Computed values

Crystal	Symmetry	Case	Method	Remark	Result
ordered Cd$_{0.8}$Zn$_{0.2}$S	I-4m2	-	DFT-PBEsol	-	V/N 23.6 Å^3/atom
Mn2B3	Cmcm	spins alternating (001) planes	HSE12s	-	calculated energy band gap 0.00 eV
CCa$_{2}$Ni$_{6}$Si	R-3m	-	MACE-MPA-0 (machine-learned potential)	-	heat of formation -0.30 eV atom⁻¹
Ge$_{4}$Hf$_{4}$MoTaZr$_{2}$	I4mm	-	optB88-vdW	doubtful: it includes the strain energy of another functional's geometry	heat of formation -0.29 eV atom⁻¹